Simulation summary

MnGaAl3 [Imma, orthorhombic]; r2SCAN; total magnetic moment per atom 0.00 μ_B/atom
Sr3Cd2As2S2 [R-3m, rhombohedral]; HSE06; calculated lowest direct bandgap 1.79 eV
NaCd26Se26At [F-43m, cubic]; HSE06; calculated bandgap energy 1.48 eV
Li2Al2W3TeO16 [P1, triclinic]; r2SCAN; bulk elastic modulus 148 GPa
V8GaC4 [C2/m, monoclinic]; r²SCAN+rVV10; E_form -0.55 eV/atom
NaRh2Au2In7 [Cmm2, orthorhombic]; r2SCAN; cell volume per atom 22.6 Å³ per atom
Nd2ThO4Te (001) surface [P4/mmm, tetragonal]; the study of adsorption in HSE06+D4 (starting from r²SCAN's structures); adsorption energy ΔE_H calculated with HSE06+D4 1.18 eV
CaY3CuAu3Si4 [C2/m, monoclinic]; r2SCAN; total magnetic moment per atom 0.00 μ_B/atom
Ca11CdW2O12F12 [P1, triclinic]; r²SCAN+rVV10; total magnetic moment per atom 0.00 μ_B/atom
Li5GeS2 [P-3m1]; r²SCAN+rVV10; crystal density 2.24 g/cm3; signed distance to the hull of all other phases (positive above) 25 meV/atom; cohesion energy 3.48 eV/atom
Ba12Zn11PdZr2S28 (101) surface [Cm, monoclinic]; r2SCAN (remark: may be polar); surface energy per unit area 0.56 J/m^2
Pd3Pb2S2 [R-3m, rhombohedral], compare: structure; RPBE against the same structure relaxed again; E − E_ref (RPBE, ref: lower-energy structure in the trial report) 12 meV/atom
monoclinic Sr2MnMoO6; r²SCAN+U; crystal density 5.46 g/cm3; signed distance to the hull of all other phases (positive above) -14 meV/atom; vs measured: Sr2MnMoO6 ((NH4)3FeF6 type, Fm-3m): density 5.516 g/cm³ (X-ray density)
Sc8V7O28(NO4) [I-42m]; HSE06; crystal density 3.76 g/cm3; signed distance to the hull of all other phases (positive above) 42 meV/atom
CrTa16Mo7O48 [P-1, triclinic]; r²SCAN+U (remark: the magnetic order is undecided); total magnetic moment per atom 0.08 μ_B/atom
Na2Cr2O7 (001) surface [P-1, triclinic], spin-paired calculation; r2SCAN; E_vac − E_VBM 8.02 eV